DFT results

r²SCAN+rVV10 predicts that the reaction O-H* + MoO2Br2 → O-MoO2Br* + HBr at a full inhibitor layer of (dimethylamino)trimethylsilane (bound by SiMe3(NMe2) + H* → SiC3H9* + C2H7N; 2.8 per nm²) on amorphous SiO₂ with 4.1 OH per 100 Å² of surface (simulation cell cross-section 1.45 nm²) (remark: one patch of a glass that a learned potential made; the slab has a lower form) has a H–Br distance between the reacting atoms in the transition state of 1.64 Å, a Mo–O distance between the reacting atoms in the transition state of 1.99 Å, an O–H distance between the reacting atoms in the transition state of 1.26 Å and a Mo–Br distance between the reacting atoms in the transition state of 3.21 Å.